Computed values

## tetrahedrite Cu<sub>12</sub>Sb<sub>4</sub>S<sub>13</sub>
HSEsol results
calculated energy band gap: 0.0 eV

## Rb<sub>3</sub>Ta<sub>2</sub>AsS<sub>11</sub> [Cc]
r2SCAN0 results
calculated energy band gap: 3.7 eV
expt.: optical gap 2.21 eV (powder, electronic absorption spectroscopy)